{"compound": "BF2 adsorbate on Rh(211)", "method": "rev-vdW-DF2", "net Bader charge of the adsorbate [e]": -0.11, "adsorbate-induced work function change, one adsorbate per 1.07 nm² [eV]": 0.30, "highest harmonic wavenumber of the adsorbate [cm-1]": 1135}
{"compound": "CH2C(CH2)O adsorbate on Cu(111)", "method": "r2SCAN+rVV10//rev-vdW-DF2", "remark": "the same calculation in rev-vdW-DF2 missed its lab check", "energy of formation from CH4(g), H2O(g) and H2(g) [eV]": 3.62}
{"compound": "amorphous InGaZnO_x (In/Ga/Zn molar ratio 1/1/2)", "system": "Zn atom (bonded to 5 O; 3.69 Å from the defect) at an O vacancy holding one H (charge +1; as H on metal; the missing O was bonded to 1 In and 2 Zn; nearest metals Zn at 1.8 Å, In at 2.0 Å, Zn at 2.8 Å, Zn at 2.9 Å and Zn at 3.0 Å)", "method": "DFT (r2SCAN)", "remark": "such values missed their lab check; a learned potential made the glass; the sign means little, as η is near 1", "C_Q(⁶⁷Zn) [MHz]": -31.3, "quadrupole asymmetry parameter η": 1}
{"compound": "fcc Ir(111)/TaN(001)/fcc Ir(111) junction with 4 atomic layers of rock-salt TaN", "system": "films in order from the bottom, supercell of 15/10/15 surface cells, strained ≤ 1.5% to match, close-packed rows of each film at 4° then 4° to those of the film below, lower and upper leads as twin variants", "method": "RPBE", "remark": "the same calculation in r2SCAN missed its lab check; an idealized interface", "work of adhesion between the TaN and the upper Ir [J/m²]": 3.28}